Computed values

* rhombohedral YNiAl₄Ge₂ (#166), (11-20) surface, film 8.1 angstroms in thickness: DFT (PBEsol) work function 4.26 eV
* In5AlAs4Sb2 (P1), neutral As vacancy (site 1 of 4), 24-atom cell: DFT (LDA) calculated gap between filled and empty levels 0.000 eV
* rhombohedral PtPd₂Au (#166): DFT (r2SCAN) calculated band gap 0.00 eV
* Pd7Cu4In (P-1), (001) surface, 13.2 Å film: WC density of states within about 0.2 eV of the Fermi level 0.458 states/eV per atom
* Bi3InSe6 (P21/m), (010) surface, 4.1 Å film: DFT (PBEsol) surface energy 0.22 J/m²
* tetragonal Fe₂Co₂Pd (#139), (101) surface, film 10.9 angstroms in thickness: optB88-vdW density of states within about 0.2 eV of the Fermi level 0.852 states/eV per atom, spin polarisation near the Fermi level -52.02 %, largest spin moment on one atom 3.094 μB
* Al3AsSb2 (P63mc), neutral Al vacancy (next to 3 As and 1 Sb), 48-atom cell: DFT (r2SCAN) mean outward shift of the defect site's first shell of neighbours 0.017 Å, largest shift of a host atom 0.378 Å
* orthorhombic Rh₄Ni (#71), (001) surface, film 19.7 angstroms in thickness: MS0 (remark: doubtful: it includes the strain energy of another functional's geometry) surface energy 2.76 J/m²
* monoclinic Ca₂Pt₂In₃Ga (#8), Ca-site Hf (next to 3 Ga, 7 In and 3 Pt), substituted fraction x = 1/8: hybrid DFT (HSE06) density of states within about 0.4 eV of the Fermi level 0.343 states/eV per atom
* YIr6Ge3Si (P-6m2), neutral Si-on-Ge antisite, 33-atom cell: DFT (r2SCAN) mean outward shift of the defect site's first shell of neighbours -0.045 Å, largest shift of a host atom 0.053 Å
* ZrMo2ReS8 (Pmm2), Fe substituting for Mo (site 2 of 2), 1 in 4: r²SCAN+D3(BJ) density of states within about 0.4 eV of the Fermi level 0.339 states/eV per atom
* cubic TaMn₄Rh (#216), Rh-site Ni, substituted fraction x = 1/4: DFT (PBEsol) (remark: doubtful: the average over energy may be far from the value at the Fermi level itself, and can even change the other way) density of states within about 0.4 eV of the Fermi level 1.281 states/eV per atom
* orthorhombic Ta₂MoVS₈ (#25), neutral interstitial H, 24-atom supercell, referenced to the pure elements: DFT (r2SCAN) (remark: doubtful: it includes the strain energy of another functional's geometry) formation energy 0.08 eV
* trigonal ScAl₂Si₂ (#164): DFT (PBEsol) volume 18.1 Å³ per atom
* tetragonal Mg₂Sc₂Zr (#139), (101) surface, film 9.5 angstroms in thickness: DFT (r2SCAN) work function 3.40 eV
* cubic SrB₆ (#221), (110) surface, film 8.9 angstroms in thickness: DFT (r2SCAN) surface energy 3.03 J/m²